amorphous InGaZnO4 with a low mass density of 5.24 g cm⁻³, O atom (bonded to 1 In, 1 Ga and 1 Zn at 1.84 to 2.11 Å), sample 4, generated by quenching, no defect introduced / LAK on r²SCAN geometries (remark: such values missed their lab check; a learned potential made the glass) / C_Q(¹⁷O) 5.35 MHz
polar orthorhombic (Pca21) ZrO2 with Ni on 6.25% of the cation sites and compensating vacancies on 3.12% of the O sites, stress-free, one quasi-random Zr30Ni2O62 cell / PBEsol (remark: not checked against measurements) / mean optical dielectric constant 5.54
amorphous In-Ga-Zn oxide (In:Ga:Zn = 3:2:1), O atom (bonded to 3 In; 2.83 Å from the defect) at an O vacancy holding one H (charge +1; as H on metal; the missing O was bonded to 3 In and 1 Ga; nearest metals Ga at 2.1 Å, In at 2.2 Å, In at 2.3 Å, In at 2.6 Å and Zn at 3.6 Å) / HSE06 on r²SCAN geometries (remark: such values missed their lab check; a learned potential made the glass) / C_Q(¹⁷O) 4.65 MHz
amorphous SiO2 with 4.1×10¹⁴ OH/cm², reaction O-H* + (O)2SiH(NMe2)* → (O)3SiH* + HNMe2 (later ligand exchange; following O-H* + SiH(NMe2)3 → O-SiH(NMe2)2* + HNMe2 and then O-H* + O-SiH(NMe2)2* → (O)2SiH(NMe2)* + HNMe2; the grafted Si is bonded to two O of the surface), periodic surface cell, 1.45 nm² / ωB97M-V//r²SCAN+rVV10 with a CCSD(T) cluster correction (remark: r2SCAN+rVV10 missed its lab check on barriers; may be largely strain; one patch of a glass that a learned potential made) / Ea 0.68 eV / barrier for the back reaction of the adsorbed products 0.49 eV / overall energy barrier including desorption (largest rise from any state to a later one) 1.74 eV
aqueous conversion of [Hf(C2H5NO2)(OH)2(H2O)3]²⁺ (distorted pentagonal bipyramidal, singlet, ligand bound by 2 carboxyl O, protonated at amine N) to [Hf(C2H5NO2)(OH)2(H2O)3]²⁺ (octahedral, singlet, ligand bound by 1 carboxyl O, protonated at amine N), ligand, in any protonation state: glycinate / PBE0-D3(BJ)/SMD//B3LYP-D4 with no outer waters (remark: not checked against measurements) / change in standard Gibbs free energy at 25 °C -11.7 kJ mol⁻¹
gas-phase reaction Mo(thd)3 + H2 → MoH(thd)2 + Hthd, thd: 2,2,6,6-tetramethyl-3,5-heptanedionato / transition-state theory on ωB97M(2)//PBE0-D3(BJ) (remark: not checked against measurements; the saddle lies below the separated products; oxidative addition wasn't searched) / common logarithm of the pseudo-unimolecular rate constant in s⁻¹ at 200 °C with the co-reactant at 100 Pa -12.3 / common logarithm of the pseudo-unimolecular rate constant in s⁻¹ at 300 °C with the co-reactant at 100 Pa -9.4 / common logarithm of the pseudo-unimolecular rate constant in s⁻¹ at 400 °C with the co-reactant at 100 Pa -7.4
bare Ru(0001), inhibitor layer of benzotriazole (bound by benzotriazole → C6H5N3*), 1.57 nm² cell / optB88-vdW//r²SCAN+rVV10 (remark: r2SCAN+rVV10 missed its lab check on layers' densities and losses) / saturation uptake per unit area, until sites run out or further molecules gain over 2.1 eV less than the first 2.5 molecules per nm²
hexagonal GaN in P6_3mc, #186, wurtzite, [2-1-10] tension under constant 2 GPa hydrostatic tensile stress, other stress components relaxed, stress and strain relative to the hydrostatic state / r2SCAN / σ_true at 15% tensile strain 31.6 GPa / σ_true at 17.5% tensile strain 34.3 GPa / σ_true at 20% tensile strain 36.2 GPa / σ_true at 22.5% tensile strain 37.6 GPa / σ_true at 25% tensile strain 38.3 GPa / σ_true at 27.5% tensile strain 38.3 GPa
amorphous Si3N4 with 4.3×10¹⁴ cm⁻² NH2 and 4.3×10¹⁴ cm⁻² NH, reaction RuO4 → RuO4* (in which the surface's Si-N bond parts) at a full inhibitor layer of acetylacetone (enol) (bound by Hacac + NH2* → C5H7O2* + NH3; 3.4 per nm²), less one molecule per cell,, A = 1.16 nm², P = 10 Pa / transition-state theory on r²SCAN+rVV10 (remark: not checked against measurements; from a constrained structure, not a true saddle; its edge-sharing tetrahedra may be unusually reactive; one patch of a glass that a learned potential made; other bonds change too; the final products' energy is unknown; the slab has a lower form; with estimated vibrations) / log10 of the net turnover frequency in s⁻¹ at 150 °C, neglecting competing reactions -43.3 / log10 of the net turnover frequency in s⁻¹ at 250 °C, neglecting competing reactions -34.9 / log10 of the net turnover frequency in s⁻¹ at 350 °C, neglecting competing reactions -29.1
polar orthorhombic (Pca21) ZrO2 with Te on 3.12% of the cation sites, stress-free, one quasi-random Zr31TeO64 cell, single domain, axis 1 the long one and 3 along the polarization as counted from fluorite / HSE06 (remark: not checked against measurements) / d33 -1.2 pm/V / d31 -4.4 pm/V / d32 -2.2 pm/V / d15 -3.8 pm/V / d24 7.2 pm/V / effective thin-film piezoelectric constant d33,f, clamped in plane, along c -3.13 pm/V
(11-20)-oriented α-AlF3, reaction Al(acac)* + F* + Sn(acac)2(g) → Al(acac)2* + SnF(acac)(g) at a top Al atom (originally bonded to 5 F), 1.39 nm^2 surface supercell / r²SCAN+rVV10 (remark: not checked against measurements; a state may be metastable) / ligand-uptake reaction energy -0.60 eV
amorphous In-Ga-Zn oxide (In:Ga:Zn = 1:3:2), Ga atom (bonded to 4 O; 2.79 Å from the defect) at interstitial H (charge -1; as a hydroxyl; nearest metals Zn at 2.4 Å, In at 2.7 Å, In at 2.8 Å, Ga at 2.8 Å and Ga at 3.0 Å) / r2SCAN (remark: such values missed their lab check; a learned potential made the glass; it may ionize in a larger cell; metals trap two of the electrons, and in HSE06 such forms are almost never as stable as charge +1) / C_Q(⁷¹Ga) 31.3 MHz / electric field gradient asymmetry parameter 0.46